Simulation summary

Formula; Symmetry; System; Theory; Remark; E_vac − E_CBM [eV]
AsP; R-3m; freestanding sheet, 2 monolayers; HSEsol; doubtful: this k-mesh is coarse for a metal; 4.37
Ag3AsSe4; Pmn2_1; (100) facet, 15.9 Å thin film; DFT-r2SCAN; -; 4.46
NaAlSe2; C2/c; (010) facet, 13.2 Å thin film; HSEsol; -; 2.94
LiVTiSe4; Cm; (010) surface, 6.9 Å film; DFT-r2SCAN; -; 5.03